Simulation summary

| Compound | Symmetry | Theory | Mean atomic volume [A^3/atom] |
|---|---|---|---|
| AgCo3Al4 | P4/mmm, tetragonal | MACE-MPA-0 (machine-learned potential) | 12.7 |